First-principles data

At the r2SCAN+U level, monoclinic BiMnO3 [C2/c] shows a formation enthalpy of -1.69 eV per atom.
According to r2SCAN, Cr6Si5 [Ibam] has a formation enthalpy of -0.20 eV per atom.